At the rev-vdW-DF2//r2SCAN+rVV10 level, an inhibitor layer of butanal (bound by butanal → C4H7O* + ½ H2) on bare ruthenium(0001) (1.57 nm² cell) (remark: r2SCAN+rVV10 missed its lab check on layers' densities and losses) shows a reaction energy per added molecule from 3.8 to 4.4 per nm² of 0.11 eV.